First-principles data

hexagonal AgSnTb in P63mc by r2SCAN → formation energy from the elements -0.68 eV/atom
Ba2Mg3Al in R-3m by r2SCAN → formation energy from the elements -0.11 eV/atom
orthorhombic Co2NbSb2Sc in Pmn21 by r2SCAN → formation energy from the elements -0.62 eV/atom
hexagonal Al9LaNi in P63/mmc by r2SCAN → formation energy from the elements -0.32 eV/atom
cubic Al28Ti in I-43m by r2SCAN → formation energy from the elements 0.03 eV/atom
K2MnCl2F4 in I4/mmm by r2SCAN+U → formation energy from the elements -2.49 eV/atom
cubic NiScYZn in F-43m by r2SCAN → formation energy from the elements -0.34 eV/atom
BaLa3 in P4/mmm by r2SCAN → formation energy from the elements 0.06 eV/atom
monoclinic Cs2Te3Th in C2/m by r2SCAN+rVV10 → formation energy from the elements -1.47 eV/atom
rhombohedral Ge7P12Ra in R-3 by r2SCAN → formation energy from the elements -0.22 eV/atom
tetragonal BrCl6CuFr2 in I4/mmm by r2SCAN+rVV10 → formation energy from the elements -1.28 eV/atom
rhombohedral Ce3Rb3S8Tl in R-3m by r2SCAN+rVV10 → formation energy from the elements -1.71 eV/atom